{"compound": "AuClF2", "space_group": "Pnna", "method": "r²SCAN+rVV10", "electron density-of-states effective mass [m₀]": 2.5, "conduction-band effective DOS at 300 K [per cm³]": 9.9e+19, "energy separation to the next conduction band [eV]": 0.13, "hole eff. mass [m₀]": 3.2, "valence band DOS mass [m₀]": 3.0, "valence-band effective DOS at 300 K [per cm³]": 1.3e+20}
{"compound": "CsAgCl2", "space_group": "Cmcm", "method": "r²SCAN+rVV10", "zz component of the Cs electric-field-gradient tensor in its principal axis system [×10²¹ V/m²]": 1.51, "EFG asymmetry parameter η at the Cs site": 0.50, "absolute value of eQV_zz/h at the cesium nucleus [MHz]": 0.125, "highest ν_NQR(Cs) [MHz]": 0.026, "zz component of the Ag electric-field-gradient tensor in its principal axis system [×10²¹ V/m²]": -4.39, "EFG asymmetry parameter η at the Ag site": 0.45}
{"compound": "K₂SrInCl₅", "space_group": "No. 36", "method": "r²SCAN+rVV10", "E_f [eV per atom]": -2.1}
{"compound": "Mg₁₃Fe", "space_group": "No. 12", "method": "r²SCAN", "Fe 3d partial density of states at the Fermi level per eV per Fe atom": 1.28}
{"compound": "BaSrYWO₆", "space_group": "No. 3", "method": "r²SCAN+U", "5p-projected electron count per Ba site in the occupied bands": 5.9, "occupied Ba 5p band centre relative to the VBM [eV]": -12.89, "4d-projected electron count per Y site in the occupied bands": 1.3, "occupied Y 4d band centre relative to the VBM [eV]": -4.64, "5d-projected electron count per W site in the occupied bands": 3.2, "occupied W 5d band centre relative to the VBM [eV]": -5.35}
{"compound": "Ba2Mn3As2O2", "space_group": "I4/mmm", "method": "r²SCAN", "average Bader charge of Ba [e]": 1.43, "average Bader charge of Mn [e]": 0.97, "average Bader charge of As [e]": -1.47, "average Bader charge of O [e]": -1.41}
{"compound": "La₄NiAl", "space_group": "No. 11", "method": "r²SCAN", "shortest La–Ni distance [angstrom]": 2.64, "shortest La–Al distance [angstrom]": 3.20}
{"compound": "Rb2CdPH", "space_group": "P21/m", "method": "HSE06", "calculated minimum direct band gap [eV]": 2.43, "calculated fundamental gap including spin–orbit effects [eV]": 2.33}
{"compound": "RbTlCaBr4", "space_group": "I4mm", "method": "r²SCAN+rVV10 shifted to the HSE06 gap", "direct absorption edge (α = 1 μm⁻¹) [eV]": 5.11, "calculated absorption threshold measured from the band-gap energy [eV]": 0.04, "direct absorption edge (α = 10 μm⁻¹) [eV]": 5.25, "α at 589 nm (direct transitions only) [per μm]": 0.00, "limiting efficiency of a 0.5-micrometre-thick solar cell based on the direct absorption spectrum [%]": 0.0}
{"compound": "Li₃PrBi₂", "space_group": "No. 164", "method": "r²SCAN", "plasma frequency ω_p [eV]": 0.53, "root-mean-square Fermi velocity [×10⁵ m/s]": 3.15, "λ × ρ_0 [×10⁻¹⁶ Ω m²]": 594, "ħω_p,min [eV]": 0.42, "maximum Drude plasma frequency [eV]": 0.70, "ρλ along the most favorable axis [×10⁻¹⁶ Ω m²]": 406}
{"compound": "CuPCl", "space_group": "No. 166", "method": "r²SCAN+rVV10", "in-plane (ab) electron effective mass [m₀]": 0.24, "m_e* along c [m₀]": 23}
{"compound": "GaCr₂VO₆", "space_group": "No. 146", "method": "r²SCAN+U shifted to the HSE06 gap", "direct absorption edge (α = 1 μm⁻¹) [eV]": 3.11, "calculated absorption threshold measured from the band-gap energy [eV]": 0.04, "direct absorption edge (α = 10 μm⁻¹) [eV]": 3.96, "α at 589 nm (direct transitions only) [per μm]": 0.00, "limiting efficiency of a 0.5-micrometre-thick solar cell based on the direct absorption spectrum [%]": 1.5}